Simulation summary

InGaZnO<sub>4</sub> with an amorphous structure, In atom (bonded to 5 O; 3.77 Å from the defect) at an O vacancy (charge 0; the missing O was bonded to 1 In, 1 Ga and 1 Zn; nearest metals Ga at 1.8 Å, In at 2.1 Å, Zn at 2.4 Å, Ga at 2.8 Å and Ga at 3.2 Å) by r2SCAN meta-GGA (remark: such values missed their lab check, which had only other elements; a learned potential made the glass; it may ionize in a larger cell) => quadrupole coupling C_Q of ¹¹⁵In 116 MHz, field-gradient asymmetry η 0.48